DFT results

| compound | space group | case | theory | volume [Å³/atom] |
|---|---|---|---|---|
| LiZrSe$_{2}$ | P$\bar{3}$m1 | under uniaxial strain of +0.75% in the [0001] direction | HSEsol | 19.5 |